Simulation summary

TiMo2Pt (#40) by LAK (remark: doubtful: it includes the strain energy of another functional's geometry) => formation energy -0.37 eV per atom
In7Sn2 (#162) by PET-OMAD-S (machine-learned potential) => formation energy 0.00 eV per atom
ZnSnS2 (#26) by rVV10 => formation energy -0.60 eV per atom
Ir4Ga3Al (#123) by LDA => formation energy -0.55 eV per atom
Zn2Ga3AlO8 (R-3m) by GGA-PBEsol => formation energy -2.06 eV per atom
BaPbF2Br2 (#99) by revTPSS (remark: doubtful: it includes the strain energy of another functional's geometry) => formation energy -2.47 eV per atom
Sr4CdHgAs4 (Cm) by r2SCAN+D4+SOC (remark: doubtful: it includes the strain energy of another functional's geometry) => formation energy -1.11 eV per atom
Au3AgCu2 (P4/mmm) by GGA-PBEsol => formation energy -0.06 eV per atom
Ba4Cd4SiGe3 (#107) by r2SCAN+SOC => formation energy -0.51 eV per atom
magnesium germanium arsenide (#33) by PET-OMat-S (machine-learned potential) => formation energy -0.26 eV per atom
Hf2Ti3VN6 (#164) by HSE (remark: doubtful: it includes the strain energy of another functional's geometry) => formation energy -1.63 eV per atom
Mg6Ga2N (#225) by r2SCAN+SOC => formation energy -0.31 eV per atom
KAu2SbSe4 (#121) by BEEF-vdW (remark: doubtful: it relaxed to a cell whose proportions differ from the given one's by over 8%) => formation energy -0.27 eV per atom
CdInPSe (#160) by r²SCAN => formation energy -0.55 eV per atom
SnHfO3 (R-3c) by MS0 => formation energy -2.57 eV per atom
SiGe5O12 (P1) by LDA (remark: doubtful: it includes the strain energy of another functional's geometry) => formation energy -2.05 eV per atom
indium sulphide (#109) by GGA-PBEsol => formation energy -0.52 eV per atom [experiment: In2S3 (I41/amd): formation enthalpy -85 kcal/mol (298 K)]
HfTi2SnC4 (#156) by GGA-PBEsol => formation energy 0.02 eV per atom
CsBaSbBr6 (#149) by MS-PBEl => formation energy -1.50 eV per atom
ZnV4GaC2 (P-6m2) by PET-OMAD-S (machine-learned potential) => formation energy -0.51 eV per atom
Ba4Zn2SbAsBi2 (#8) by PET-OMAD-S (machine-learned potential) => formation energy -0.80 eV per atom
Ir2CuTa (#225) by GGA-PBEsol => formation energy -0.37 eV per atom
SrLiBi (P-6m2) by r²SCAN => formation energy -0.90 eV per atom
Hf3ZrCN3 (#156) by TPSS (remark: doubtful: it includes the strain energy of another functional's geometry) => formation energy -1.60 eV per atom